r2SCAN meta-GGA run on hcp magnesium metal finished: in-plane ρ0 × λ (⊥ c) = 11.10 10⁻¹⁶ Ω m², ρ × λ parallel to the c axis = 10.05 10⁻¹⁶ Ω m²